Simulation summary

- Al1 B1 In1 P3(11-20) surface [P3m1, #156], 5.6 Å film: PBEsol calculated band gap E_g 0.54 eV
- Cs2CuNiAs2 [P1]: PBEsol+DMFT calculated band gap E_g 0.00 eV
- Pt2 W1, slab cut parallel to the (010) plane, about 8 Å thick, with Ir for the outermost Pt: MS0 calculated band gap E_g 0.00 eV
- PdIn [Pm-3m]: HSE06 calculated band gap E_g 0.00 eV; vs measured: band gap = 0 eV (B2, a metal, no gap)
- Cd6 Mg4 S1 Se3 Te6 [C2, #5]: TASK calculated band gap E_g 2.57 eV
- Ag1 Au1 Sb2 Sn2 [P-4m2, #115]: LDA calculated band gap E_g 0.00 eV
- C1 Cr1 N2 Ti2(010) surface [Immm, #71], 8.3 Å film: HSE06 calculated band gap E_g 0.00 eV
- lapieite (CuNiSbS3), (001) slab, 12.1 Å film: HISS calculated band gap E_g 2.20 eV
- InAlPSb [Cc], (010) surface, 8.5 Å film: GW (G₀W₀@r2SCAN) calculated band gap E_g 2.05 eV
- Pb3 Se2 Te1(11-20) surface [P-3m1, #164], 4.4 Å film: HSE06 calculated band gap E_g 2.06 eV
- Au3 Sb2 Sn1(100) surface [I4/mmm, #139], 4.0 Å film: HSE06 calculated band gap E_g 0.00 eV
- Cs3 Ga1 O6 Tl2 [C2/m, #12]: evGW@r2SCAN calculated band gap E_g 2.62 eV
- RhSbO4 [I41md], (100) surface, 9.8 Å film: HISS+SOC (remark: doubtful) calculated band gap E_g 1.64 eV
- La1 P1 Sc1(100) surface [I4/mmm, #139], 6.3 Å film: rev-vdW-DF2 calculated band gap E_g 0.00 eV
- Co5 Ir4 [I4/mmm, #139]: LDA calculated band gap E_g 0.00 eV
- Ca1 La2 Zn1(010) surface [Immm, #71], 10.8 Å film: HSE06 calculated band gap E_g 0.00 eV